{"compound": "wurtzite ZnO", "space_group": "P63mc", "system": "Ag on Zn's site next to a vacancy of Zn, charge 0, spin 1/2, about Cs symmetry, nucleus: Zn with 4 O at 1.94 to 2.01 Å, 2.01 Å from the atom with the most spin", "method": "PBEsol on HSE06 geometries", "remark": "not a gapped ground state in this method", "quadrupole coupling eQVzz/h of ⁶⁷Zn [MHz]": 12.8, "net spin on the atom (in its Voronoi cell) [electrons]": 0.011}